RbBiO3 (Cmmm, #65) by r2SCAN+rVV10 => ρ 7.27 g cm⁻³, E_compound − E_competing phases 49 meV/atom, E_coh 3.65 eV atom⁻¹, DOS(EF) 0.18 per eV per atom
LiMnMoF6 (P-31c, #163) by DFT-r2SCAN => theoretical Eg 3.1 eV
TlTaO3 (R3m, #160) by DFT-r2SCAN => heat of formation -2.4 eV atom⁻¹
GdBC (Cmmm) by DFT-r2SCAN => total magnetic moment per atom 2.4 μB per atom
Sr4PtBi2 (I-42d, #122) by DFT-PBE => heat of formation -0.8 eV atom⁻¹
Li2ZnMnF6 (R-3, #148) by r2SCAN+U => voltage averaged over the extraction of all lithium 4.27 V
Fr2GeH6 (Fm-3m, #225), gap: HSE06, wavelength: 589, thickness: 500 by an independent-particle absorption spectrum (r2SCAN, shifted to HSE06's gap) => theoretical absorption onset offset E_onset − Eg 1.72 eV, polarization-dependent absorption edge shift 0.00 eV, optical absorption coefficient α at 589 nm 0.00 per μm, theoretical maximum solar cell efficiency for a film 500 nm thick 0.3 %, real part of the complex refractive index at 589 nm 1.87, birefringence value (Δn) at λ = 589 nm 0.000
Cs5SeI3 (P6_3/mcm, #193) by DFT-HSE06 => theoretical Eg 2.2 eV
RbCdBr3 (P4/mbm) by DFT-r2SCAN => atomic volume 33 Å^3/atom
Na2La2SnGe (Pmm2) by DFT-r2SCAN => heat of formation -0.6 eV atom⁻¹
Rb5Fe2O3Br5 (R-3m, #166), element: Fe by r2SCAN+U+V => mean r2SCAN linear-response U 5.89 eV, r2SCAN linear-response inter-site V averaged over the ligands 1.35 eV
CeRh3 (Pm-3m, #221) by DFT-r2SCAN => heat of formation -0.7 eV atom⁻¹